Calculated properties

Task: estimate the r²SCAN molecular dynamics result for one impact of a neutral 25 eV Ar atom on isolated graphene monolayer (incident along the normal, aimed at a point 0.1 Å from the highest C atom, on a line that passes 0.10 Å from C at the top and 1.36 Å from C at the top, slab at 0 K, depths below the host's highest atom, negative above it) (remark: one trajectory, not a mean).
Answer: kinetic energy (KE) of the bombarding particle after 71.9 fs 1.23 eV and kinetic energy (KE) of the bombarding particle after 95.3 fs 1.50 eV

Task: estimate the DFT-r2SCAN result for Y diffusion by exchange with a vacancy in TaSi2 (P6_222, no. 180) (occupying the Ta lattice site, associated with a missing Ta atom).
Answer: QTAIM (Bader) net atomic charge of Y at the saddle point 1.33 e, m_Y at the TS 0 Bohr magnetons, transition-state relaxation volume 16.4 Å^3, d_min(Y-Si) at the TS 2.68 angstrom and d_min(Y-Ta) at the TS 3.26 angstrom

Q: What does HSE06 on r²SCAN geometries give for an O atom (neighbours Ga at 1.85 Å (which has 4 O), Zn at 2.04 Å (4 O), In at 2.11 Å (5 O), Zn at 2.26 Å (4 O); 3.52 Å from the defect) at an O vacancy (charge +2; the missing O was bonded to 1 In, 1 Ga and 1 Zn; nearest metals Ga at 1.8 Å, Zn at 2.1 Å, In at 2.4 Å, Zn at 3.3 Å and In at 3.4 Å) in amorphous In-Ga-Zn oxide (In:Ga:Zn = 5:1:3) (remark: such values missed their lab check; a learned potential made the glass)?
A: The ¹⁷O quadrupolar coupling constant C_Q is -2.88 MHz and the η (EFG) is 0.80.

Q: What does DFT-HSE06 give for the point defect Nb_Si in beta-Si3N4 (P6_3/m, no. 176) (charge 0, spin 1/2, about Cs symmetry, nucleus: N with 2 Si at 1.69 to 1.70 Å and 1 Nb at 1.95 Å, 1.95 Å from the atom with the most spin)?
A: The isotropic ¹⁴N hfcc is -4.67 MHz, the ¹⁴N anisotropic hyperfine constant b (A∥ = a + 2b) is 1.25 MHz, the ¹⁴N NQCC is 0.98 MHz, the quadrupole asymmetry parameter is 0.50, the site spin magnetisation (Voronoi-cell integration) is 0.029 electrons and the local s-channel spin population (PAW-sphere projection) is -0.002 electrons.

Task: estimate the TASK result for a C dangling bond (backed by three C, a C on a Si site of the top layer) with added S near the interface of SiO2 on the polar faces of 4H-SiC (model 4) (distance from interface 1 1.1 Å, within 4H-SiC, (0001) Si-face in contact with SiO2) (remark: one site in one model; a lower structure may be missing; its depth differs with its charge; the same calculation in HSE06 missed its lab check).
Answer: (0/-1) charge transition level above the VBM of 4H-SiC 1.69 eV

Task: estimate the RPBE at r²SCAN's lattice result for B_Al-S_N in wurtzite AlN (q = +1, point group Cs).
Answer: mean separation of the defect's boron atom from 3 neighbouring nitrogen atoms 1.603 angstrom

Q: What does ωB97X-D3(BJ) give for the product complex of the gas-phase ligand exchange Nb((CH3)3CN)(N(CH3)2)3 + AlH(CH3)2 → NbH((CH3)3CN)(N(CH3)2)2 + Al(N(CH3)2)(CH3)2 (multiplicity = 1)?
A: The entropy with respect to the infinitely separated reactants (298 K, 1 bar) is -223.6 J/(mol K), the additional inter-reactant N–Al bond distance is 1.94 angstrom, the Mayer bond index of the additional N–Al bond joining the two reactants is 0.56 and the q_Hirshfeld (first reactant fragment) is 0.21 e.

Q: What does r²SCAN+rVV10 give for a single W adatom on one layer of pseudomorphic Ru on Ir(111) (remark: not checked against measurements; the program warned about an electronic state; the added element's arrangement is assumed)?
A: The adatom migration barrier for hopping in the most favorable direction is 0.647 eV.

Task: estimate the DFT-r2SCAN result for a Zn atom (bonded to 5 O at 1.90 to 2.37 Å) in amorphous In-Ga-Zn oxide (In:Ga:Zn = 2:3:1) (defect-free, quenched sample 3) (remark: such values missed their lab check; a learned potential made the glass).
Answer: C_Q(⁶⁷Zn) -23.2 MHz and η (EFG) 0.49

Q: What does r²SCAN+rVV10 give for an M-phase (P21/c) ZrO2 (001) film with 6 layers of metal ions and vacuum on both sides (2 × 1 lateral supercell, no passivation, Nb_Zr ×1 and N_O ×1 per 54 Å² cell, dopants in the outermost cation plane) (remark: not checked against measurements)?
A: The mean doping-induced bond-vector change in cation layer 1 from the dopant-side face is 0.09 angstrom, the mean doping-induced bond-vector change in cation layer 2 from the dopant-side face is 0.06 angstrom, the mean doping-induced bond-vector change in cation layer 3 from the dopant-side face is 0.02 angstrom, the mean doping-induced bond-vector change in cation layer 4 from the dopant-side face is 0.00 angstrom, the mean doping-induced bond-vector change in cation layer 5 from the dopant-side face is 0.00 angstrom and the mean doping-induced bond-vector change in cation layer 6 from the dopant-side face is 0.00 angstrom.

Task: estimate the DFT-r2SCAN result for vacant Ga site near the interface of pseudomorphic Al0.25Ga0.75N on GaN(0001) (4.2 Å into the Al0.25Ga0.75N from interface 1, the Ga face, (0001), of GaN against Al0.25Ga0.75N) (remark: one site in one model; the same calculation in HSE06 missed its lab check).
Answer: 0/-1 trap level above the GaN valence band edge 0.94 eV, -1/-2 trap level above the GaN valence band edge 1.31 eV and -2/-3 trap level above the GaN valence band edge 1.69 eV

Q: What does ωB97X-D3(BJ) give for the gas-phase silylation Ti(N(CH3)2)2Cl2 + Si2H6 → Ti(N(CH3)2)(SiH3)Cl2 + SiH3N(CH3)2?
A: The molar reaction entropy ΔrS at T = 298 K and p = 1 bar is 16.4 J/(mol K) and the zero-point energy difference (products minus reactants) is 2.3 kJ mol⁻¹.

Q: What does rev-vdW-DF2 give for the dissociation step Al(CH3)3(ad) → Al(CH3)2(ad) + CH3(ad) on Ru(10-15) precovered with 7.4 × 10¹⁴ CH3/cm² (cell cross-section 1.35 nm^2) (remark: this method missed its lab check on clean surfaces' barriers; a bond is so stretched that an adsorbate may be little more than its pieces; the layer rearranges into a higher form than its reference, and a lower one may exist; an adsorbed state may be short-lived)?
A: The forward activation barrier from the adsorbed reactant is 0.21 eV.

Q: What does PBEsol ΔSCF on r²SCAN+rVV10 geometries give for a surface O atom (bonded to H and Ga, and to Ga of the adsorbate; 0.3 Å below the adsorbate-free surface's top heavy atom) beside the adsorbed product of the step O-GaEt2* + N2O → O-GaEt(OEt)* + N2 (earlier: GaEt3 binds at O-H and loses Et as C2H6) on hydroxylated (010) surface of β-Ga2O3 with OH densities of 5.8 nm⁻² (terminal) and 5.8 nm⁻² (bridging) (θ = 0.73 nm⁻²) (remark: its lab check passed, but had no case like this; the product may have lower forms)?
A: The BE(O 1s) relative to E_vac of the surface prior to adsorption (single-line experimental calibration) is 537.72 eV and the O 1s core-level shift with respect to the substrate line is 1.95 eV.

Task: estimate the LC-ωPBE-D3(BJ)/SMD//B3LYP-D4 result for the silicon nitride wet-etch step in which aqueous H3O⁺ breaks the Si-N bond of the model cluster Si(NH2)3-NH2 by acid hydrolysis (6 extra explicit H2O, [etchant] = 1 M, associative pathway) (remark: this method missed its lab check; ωB97M-V's Si-N barriers are far below those from measured etch rates).
Answer: Gibbs free energy barrier at 25 °C (largest rise from the reactants or any preceding minimum, including off-path minima) 43.4 kJ mol⁻¹ and log10 of the reaction rate per bond in 1/s from the Eyring equation at 25 °C with 1 M etchant 5.2

Q: What does PW6B95-D3(BJ)//ωB97X-D3(BJ) give for the product complex of the gas-phase ligand exchange Nb(N(CH3)2)5 + Si2H6 → NbH(N(CH3)2)4 + CH3N(CH3)SiH2SiH3 (multiplicity = 1) (remark: not checked against measurements)?
A: The enthalpy change from the free reactants at 298 K is -11.5 kJ mol⁻¹.

Task: estimate the HSE06 on r²SCAN geometries result for a Zn atom (bonded to 4 O at 1.96 to 2.04 Å) (the higher in coupling of 2 such) in amorphous InZnO_x (In/Zn = 1/5) (defect-free, melt-quenched sample 3) (remark: such values missed their lab check; a learned potential made the glass).
Answer: C_Q(⁶⁷Zn) 17.5 MHz

Q: What does RPBE give for Ti diffusion along the coincidence interface of Cu(111) with N-terminated TiN(111) (matched at 4:3 surface cells, rotated by 30°, TiN strained by -2.4% and -2.4%) (remark: the same calculation in r2SCAN missed its lab check; an idealized interface)?
A: The segregation energy referenced to the solute's lowest-energy site in bulk Cu (negative values favor segregation) is -2.85 eV.

Task: estimate the DFT-HSE06 result for interstitial-type O defect near the boundary of non-crystalline Al2O3 on non-crystalline InGaZn4O7 (5.1 Å from interface 1 in a-Al2O3, bonded to 3 Al for q = 0 and to 3 Al for q = -2) (remark: one site in one model; the defect moves or rebonds away from this site).
Answer: net spin moment of the cell at charge -1 1 Bohr magnetons, nearest-neighbour distance of the O atom (O–Al), q = -1 1.789 angstrom, IAO partial charge on O (charge state -1) -0.88 e and maximum Hirshfeld spin moment on a single atom (O), charge state -1 0.55 Bohr magnetons

Task: estimate the DFT-HSE06 result for Rh on Si's site in 4H-SiC (P63mc) (4H polytype, charge -1, spin 1, on the hexagonal site of Si, about Cs symmetry, nucleus: Si with 4 C at 1.84 to 1.90 Å, 3.1 Å from the atom with the most spin, mean of 2 alike) (remark: the ground state is unsure; the isotropic part lacks core polarization).
Answer: A_iso(²⁹Si) -11.1 MHz and ²⁹Si dipolar hyperfine coupling T (A∥ = a_iso + 2T) -0.59 MHz

Q: What does DFT-r2SCAN give for a Ga atom (bonded to 5 O; 3.46 Å from the defect) at interstitial H (charge +1; as a hydroxyl; nearest metals In at 2.6 Å, In at 2.7 Å, In at 2.7 Å, Ga at 2.8 Å and In at 3.0 Å) in amorphous multicomponent oxide with In, Ga and Zn cations in a mole ratio of 3:2:1 (remark: such values missed their lab check; a learned potential made the glass)?
A: The ⁷¹Ga C_Q is 19.0 MHz and the η (EFG) is 0.74.

Task: estimate the HISS result for Ti on Hf's site next to interstitial N in monoclinic HfO2 (P21/c) (net spin 0 μB at charge -1 and 1 μB at charge -2, in a metastable form at charge -2) (remark: one charge is never the lowest (negative U)).
Answer: ΔQ (-1/-2) 4.70 amu^½ Å and largest shift in atomic position between the relaxed -1 and -2 charge states 0.62 angstrom

Task: estimate the HISS result for an O vacancy near the interface of amorphous La2O3 on amorphous HfO2 (1.3 Å into the amorphous HfO2 from interface 1, at a site bonded to 3 Hf + 1 La, Fermi level at the VBM of amorphous La2O3, against O2 molecules) (remark: one site in one model; not converged with the cell's size; not checked against measurements).
Answer: E_f (q = -2) 16.35 eV

Q: What does transition-state theory on RPBE//r²SCAN+rVV10 give for the reaction O-InMe2* + H2O2 → O-InMe(OMe)* + H2O (oxidant's insertion; following O-H* + InMe3 → O-InMe2* + CH4; the grafted In is bonded to one O and one OH of the surface) on hydroxylated cubic bixbyite In2O3(111) with 3.4 bridging OH groups per nm² (periodic surface cell, 1.78 nm²) (remark: not checked against measurements; a higher saddle may lie on the way; a lower path may exist; other bonds change too; the barrier may be largely the molecule's release from another site)?
A: The log10 of the number of barrier crossings per second per free site from the gas at 1 Torr, 300 °C is -5.3, the log10 of the number of barrier crossings per second per free site from the gas at 1 Torr, 400 °C is -4.4, the log10 of the rate coefficient in s⁻¹ for crossing the barrier out of the adsorbed state at 100 °C is -4.7, the log10 of the rate coefficient in s⁻¹ for crossing the barrier out of the adsorbed state at 200 °C is -1.1, the log10 of the rate coefficient in s⁻¹ for crossing the barrier out of the adsorbed state at 300 °C is 1.3 and the log10 of the rate coefficient in s⁻¹ for crossing the barrier out of the adsorbed state at 400 °C is 3.0.